crystal, symmetry, case, theory, result
Nb2O3, R-3, -, r²SCAN, cell volume per atom 13.7 Å³ per atom
Ga2CoZr6, P-62m, -, r²SCAN, average phonon frequency of the Zr atoms 140 cm^-1; average phonon frequency of the Co atoms 160 cm^-1; average phonon frequency of the Ga atoms 148 cm^-1
GaInZnTe2Se2, P1, at a temperature of 300 K, r2SCAN+rVV10, 50% thermal conductivity accumulation frequency 31 cm^-1; 90% thermal conductivity accumulation frequency 57 cm^-1
cotunnite-type CaH2, Pnma, -, r²SCAN, frequency of the strongest IR mode 617 cm^-1; I_IR of the strongest band 1607 km/mol; total intensity of the IR-active modes 5972 km/mol; highest LO frequency of the IR-active modes 1204 cm^-1
Co5V4As5, I-4, at a temperature of 600 K, r²SCAN, κ_ph 8.6 W/m·K; κ_L (isotopically pure) 8.6 W/m·K; lattice thermal conductivity κ_L for 100 nm grains 5.7 W/m·K; lattice thermal diffusivity 3.1 mm²/s; isochoric heat capacity per unit volume 2.81 MJ/(m³ K); mode-heat-capacity-weighted average anharmonic linewidth as a percentage of frequency 0.77
γ-Ag3SI, -, -, r²SCAN, single-crystal elastic constant C11 68.6 GPa; single-crystal elastic constant C12 43.6 GPa; single-crystal elastic constant C13 36.6 GPa; single-crystal elastic constant C33 58.9 GPa; single-crystal elastic constant C44 8.5 GPa; single-crystal elastic constant C14 0.6 GPa
Ag2HfF6, P-62m, electrons, r2SCAN + spin-orbit coupling, max. power factor/τ (T = 300 K) 3.1 ×10¹⁰ W/(m K² s); max. power factor/τ (T = 600 K) 8.6 ×10¹⁰ W/(m K² s); max. power factor/τ (T = 900 K) 16 ×10¹⁰ W/(m K² s)
Tb2OS2, P21/c, -, r²SCAN, minimum Tb–O interatomic distance 2.26 Å; minimum Tb–S interatomic distance 2.75 Å